DFT results

crystal & symmetry & system & method & remark & result \\
\hline
SnGeTe3 & P-31m, No. 162 & nanosheet, 1 monolayer & PET-OMat-S (machine-learned potential) & doubtful: it includes the strain energy of another functional's geometry & enthalpy of formation -0.1 eV per atom \\
LaRhPF(100) & P4/nmm, No. 129 & 5.8 Å thick & r²SCAN & - & surface energy γ 1.3 J/m² \\
TiNi2Si6(10-10) & P-3m1, No. 164 & 6.4 Å thick & r²SCAN & - & WF 4.9 eV \\
ordered Mg0.4Cd0.6S0.4Se0.6 & Cm, No. 8 & - & MACE-MPA-0+D3(BJ) (machine-learned potential) & - & enthalpy of formation -0.9 eV per atom \\
Ba3Au4 & R-3, No. 148 & neutral Au monovacancy (site 2 of 3), periodic cell with 28 atoms & HSE & - & DOS near EF (about ±0.4 eV) 0.542 states/eV per atom \\
PbBi2Po4 & R-3m & sheet, 1 layer & DFT-LDA & - & mh* (harmonic average over directions) 0.202 m_0 \\
NiCu & C2/m, No. 12 & - & GGA-PBEsol & - & minimum interatomic distance 2.433 Å \\
Hf4Ni3P8 & P-4m2, No. 115 & Se at the P position (site 3 of 4), Se doping level: 6.25% & GGA-PBEsol & - & DOS near EF (about ±0.4 eV) 0.409 states/eV per atom \\
ordered MoS0.5SeTe0.5 & P-6m2, No. 187 & - & MACE-MPA-0+D3(BJ) (machine-learned potential) & - & C44 10.22 GPa; Poisson's ratio from the Hill-averaged bulk and shear moduli 0.270 \\
Sc2BiSbTe6 & Cm, No. 8 & nanosheet, 2-layer & r2SCAN+rVV10 & doubtful & EA 4.5 eV \\
Hf2Pt3S7Se3 & - & neutral Se monovacancy (site 1 of 3) in a sheet, periodic cell with 30 atoms & r²SCAN & doubtful & EA 4.8 eV \\
YScCu2O2Se2 & P4mm, No. 99 & - & r²SCAN & - & lattice parameter a 3.781 Å; c-axis lattice parameter 8.740 Å; crystal density 5.992 g/cm³; average nearest-neighbor distance 2.315 Å; mean separation ⟨d⟩ between selenium and its 4 closest neighbors 2.503 Å \\